Simulation summary

Task: estimate the DFT (PBEsol) result for calcium monoaluminate (space group P21/m, no. 11).
Answer: computed largest energy gap near the Fermi level 5.095 eV and computed energy separation between the highest filled and lowest empty states 5.095 eV